At the r²SCAN level, NiCuBi2 [P-3m1] shows an average vacancy-set energy of 0.99 eV. According to r²SCAN, Sm4CoAl [F-43m] (remark: 4f moments left out; the magnetic order is undecided) has a magnetic moment per atom of 0.00 μB per atom.